DFT results

We ran r2SCAN meta-GGA on a Zn atom (bonded to 4 O; 3.03 Å from the defect) at an O vacancy holding two H (charge +2; as one H on metal and a hydroxyl; the missing O was bonded to 3 In and 1 Zn; nearest metals In at 2.0 Å, In at 2.3 Å, In at 2.4 Å, Zn at 2.4 Å and Zn at 3.0 Å) in amorphous InGaZnO4 (remark: such values missed their lab check; a learned potential made the glass) and found that its ⁶⁷Zn quadrupole coupling constant (C_Q) is -15.1 MHz and its η_Q is 0.67.